Computed values

Q: What does r2SCAN give for an O atom (bonded to 3 In and 1 Zn; 3.14 Å from the defect) at an O vacancy holding one H (charge +1; as H on metal; the missing O was bonded to 1 In and 2 Zn; nearest metals Zn at 1.5 Å, Zn at 1.6 Å, In at 2.5 Å, Ga at 2.9 Å and Zn at 3.4 Å) in a-InGaZnO4 at a low density of 5.53 g/cm³ (remark: such values missed their lab check; a learned potential made the glass)?
A: The ¹⁷O C_Q is 3.06 MHz and the EFG asymmetry parameter η is 0.82.